1. β-trisilicon tetranitride, C–Ti complex (C_Si–Ti_Si), net spin 1 μB at charge +1 and 0 μB at charge 0, in a metastable form at charge +1: DD-r2SCAN (remark: such values missed their lab check) effective phonon energy ħΩ in charge state +1, along the +1/0 configuration coordinate 57 meV, reorganisation energy λ for q = 0, starting at the q = +1 equilibrium geometry 0.92 eV, dimensionless Huang–Rhys coupling constant S for the defect relaxing in charge state 0 from its charge +1 geometry 13, effective phonon energy ħΩ in charge state 0, along the +1/0 configuration coordinate 65 meV, spectral width of the emission at T = 0 K (e⁻ capture, initial q = +1) 0.63 eV
2. α-quartz SiO2 [P3221], Zr on Si's site next to interstitial O, net spin 2 μB at charge +2 and 1 μB at charge +1: HISS (remark: it has rearranged away from the named sites; one vibration describes it poorly; such values missed their lab check) effective phonon energy ħΩ in charge state +2, along the +2/+1 configuration coordinate 28 meV, dimensionless Huang–Rhys coupling constant S for the defect relaxing in charge state +1 from its charge +2 geometry 56, effective phonon energy ħΩ in charge state +1, along the +2/+1 configuration coordinate 34 meV
3. cubic diindium trioxide, interstitial N atom (Nᵢ), net spin 1 μB at charge +2 and 2 μB at charge +1: DD-r2SCAN (remark: one vibration describes it poorly; such values missed their lab check) effective phonon energy ħΩ in charge state +2, along the +2/+1 configuration coordinate 75 meV, effective phonon energy ħΩ in charge state +1, along the +2/+1 configuration coordinate 55 meV
4. monoclinic zirconium(IV) oxide [P2₁/c, monoclinic], Y-on-Zr substitution (Y_Zr), net spin 1 μB at charge 0 and 0 μB at charge -1: hybrid DFT (HSE06) (remark: the same atoms are lower as another defect; such values missed their lab check) effective phonon energy ħΩ in charge state 0, along the 0/-1 configuration coordinate 31 meV, reorganisation energy λ for q = -1, starting at the q = 0 equilibrium geometry 1.28 eV, dimensionless Huang–Rhys coupling constant S for the defect relaxing in charge state -1 from its charge 0 geometry 31, effective phonon energy ħΩ in charge state -1, along the 0/-1 configuration coordinate 36 meV, spectral width of the emission at T = 0 K (e⁻ capture, initial q = 0) 0.57 eV
5. c-elemental silicon, O at a substitutional site (O_Si), net spin 1 μB at charge +1 and 0 μB at charge 0: hybrid DFT (HSE06) (remark: it has rearranged away from the named sites; a lower electronic state was found; one vibration describes it poorly; such values missed their lab check) effective phonon energy ħΩ in charge state +1, along the +1/0 configuration coordinate 16 meV, dimensionless Huang–Rhys coupling constant S for the defect relaxing in charge state 0 from its charge +1 geometry 27, effective phonon energy ħΩ in charge state 0, along the +1/0 configuration coordinate 13 meV, spectral width of the emission at T = 0 K (e⁻ capture, initial q = +1) 0.10 eV
6. InGaZnO4 [P2/m], Al on Ga's site next to interstitial F, with its cations ordered, net spin 3 μB at charge +2 and 2 μB at charge +1: HISS (remark: the same atoms are lower as another defect; such values missed their lab check) effective phonon energy ħΩ in charge state +2, along the +2/+1 configuration coordinate 25 meV, reorganisation energy λ for q = +1, starting at the q = +2 equilibrium geometry 1.57 eV, dimensionless Huang–Rhys coupling constant S for the defect relaxing in charge state +1 from its charge +2 geometry 47, effective phonon energy ħΩ in charge state +1, along the +2/+1 configuration coordinate 30 meV, spectral width of the emission at T = 0 K (e⁻ capture, initial q = +2) 0.53 eV
7. zinc-blende ZnSe, P-on-Se substitution (P_Se), net spin 0 μB at charge +1 and 1 μB at charge 0: HISS (remark: one vibration describes it poorly; such values missed their lab check) effective phonon energy ħΩ in charge state +1, along the +1/0 configuration coordinate 24 meV, dimensionless Huang–Rhys coupling constant S for the defect relaxing in charge state 0 from its charge +1 geometry 130, effective phonon energy ħΩ in charge state 0, along the +1/0 configuration coordinate 20 meV
8. rutile tin(IV) oxide [P4₂/mnm, tetragonal], N-on-O substitution (N_O), net spin 1 μB at charge +4 and 2 μB at charge +3, in a metastable form at charge +4: HISS (remark: it has rearranged away from the named sites; the same atoms are lower as another defect; one charge is never the lowest (negative U); an unsure charge correction; one vibration describes it poorly; such values missed their lab check) effective phonon energy ħΩ in charge state +4, along the +4/+3 configuration coordinate 73 meV, effective phonon energy ħΩ in charge state +3, along the +4/+3 configuration coordinate 33 meV